Calculated properties

compound & case & functional & remark & result \\
\hline
gas-phase reaction SnCl3(NHEt) → SnCl3(NH2) + C2H4 & - & CCSD(T)//PBE0-D3(BJ) & not checked against measurements & reaction enthalpy change, ΔH_rxn (298 K) 66.4 kJ/mol \\
low-density amorphous structure of InGaZnO4 at 5.24 grams per cubic centimetre & Ga atom (bonded to 4 O; 2.97 Å from the defect) at an O vacancy holding one H (charge -1; as H on metal; the missing O was bonded to 2 In and 2 Zn; nearest metals Zn at 2.1 Å, In at 2.2 Å, In at 2.3 Å, Zn at 2.3 Å and Ga at 3.4 Å) & r2SCAN & such values missed their lab check; a learned potential made the glass; it may ionize in a larger cell; metals trap two of the electrons, and in HSE06 such forms are almost never as stable as charge +1 & ⁷¹Ga QCC (C_Q) 15.1 MHz; asymmetry parameter η of the electric field gradient tensor 0.70 \\
monoclinic ZrO2, space group P21/c, with Ti substituted on 12.5% of the cation sublattice & zero external stress, random alloy modelled by one Zr28Ti4O64 SQS & r2SCAN+rVV10 & not checked against measurements & BH 164 GPa; Hill-averaged shear modulus 89 GPa \\
β-Si3N4 & V(N)-Ti(Si) associate, charge 0, spin 1/2, on the N site with 3 Si at a mean 1.73 Å, about Cs symmetry, nucleus: Si with 4 N at 1.71 to 1.74 Å, 3.17 Å from the atom with the most spin, mean of 2 alike & HSE06 & - & Voronoi spin population of the atom 0.001 electrons; site-projected net spin of s character (PAW sphere) 0.001 electrons \\
Si-substituted Pca2₁ HfO2, 6.25% of cation sites & ε = -2% (biaxial), (001) film, Hf30Si2O64 SQS supercell, uniform P reversal, oxygen moving across the cation planes via a Pbcm structure & r2SCAN & the same calculation in r2SCAN+rVV10 missed its lab check; real films switch at far lower fields & Ec (intrinsic, max. path slope, forward) 22.1 MV/cm; intrinsic Ec from the steepest slope of the path (backward) 22.0 MV/cm \\
a-SiO2 (4.1 OH/nm²) & inhibitor layer of butyltrihydroxysilane (bound by Si(nBu)(OH)3 + H* → SiC4H11O2* + H2O), 1.45 nm² supercell, coverage of 0.7 molecules/nm² & r2SCAN+rVV10 & one patch of a glass that a learned potential made; the slab has a lower form & vacuum-aligned highest occupied level of the slab -7.35 eV; slab CBM vs. vacuum -1.31 eV \\
pristine Ru(0001) & Si atom (in H3NSi3; bonded to H and N, and to 2 Ru of the surface; one of 2 alike) of reacted trisilylamine (split into H6NSi3 (on Ru) and 3 × H (on Ru)), 0.99 nm⁻² coverage & PBEsol ΔSCF on r2SCAN+rVV10 geometries & not checked against measurements; other products may be lower & vacuum-referenced Si 2p3/2 BE shift (adsorbate-free substrate's work function added) from the gas-phase SiH3(NSi2H6) value for Si with bonds to 3 H and N -1.92 eV \\
freestanding (-111)-oriented monoclinic HfO2 (P21/c) thin film with a thickness of 5 cation layers & 44 Å² surface cell, 4 O swapped for NH on each of the top and bottom faces & LDA on r2SCAN+rVV10 geometries & not checked against measurements; sensitive to the arrangement of H & absolute vacuum-level difference between the two surfaces 0.00 eV \\
dangling bond on an As atom bonded to one Al, one Ga and one In, near the interface of Al2O3 with As-terminated In0.5Ga0.5As(001) & in In0.5Ga0.5As, 0.8 Å from the lower As-terminated In0.5Ga0.5As(001)/Al2O3 interface (no. 2) & HSE06 & one site in one model; the defect moves or rebonds away from this site; this method failed its lab check on Si and SiC & ε(+1/-1) − E_VBM, In0.5Ga0.5As 0.44 eV; depth of the (+1/-1) level below the In0.5Ga0.5As conduction band minimum 0.08 eV; ε(+1/-1) − E_VBM, a-Al2O3 4.02 eV; E_CBM(a-Al2O3) − ε(+1/-1) 1.42 eV \\
an extra Al atom in amorphous Na2Si2O5 & charge +3, Fermi level at mid-gap, mean over cells' lowest sites & HSE06 on r2SCAN geometries & not checked against measurements; a learned potential made the glass & solution energy with a gas-phase Al atom as reference -7.75 eV \\
amorphous indium gallium zinc oxide with an atomic ratio of In:Ga:Zn = 1:3:6 & O atom (bonded to 1 Ga and 3 Zn; 3.05 Å from the defect) at interstitial H (charge -1; as H on metal; nearest metals Ga at 1.6 Å, Zn at 2.0 Å, Zn at 2.1 Å, Zn at 3.2 Å and Zn at 3.3 Å) & HSE06 on r2SCAN geometries & such values missed their lab check; a learned potential made the glass; usually not the lowest form at this charge & NQCC C_Q for ¹⁷O 2.61 MHz \\
amorphous Ga-Zn oxide (Ga:Zn = 5:1) & O atom (bonded to 2 Ga and 1 Zn at 1.85 to 2.12 Å), defect-free, quenched sample 1 & r2SCAN & such values missed their lab check; a learned potential made the glass & NQCC C_Q for ¹⁷O 5.68 MHz; asymmetry parameter η of the electric field gradient tensor 0.47 \\